DFT results

Calculations on conduction electrons in Ga3AlO6 (R-3) with r2SCAN with spin–orbit coupling yield a S at carrier concentration 1e+18 cm⁻³ and T = 900 K of -481 μV/K, a S at carrier concentration 1e+19 cm⁻³ and T = 900 K of -286 μV/K and a S at carrier concentration 1e+20 cm⁻³ and T = 900 K of -117 μV/K.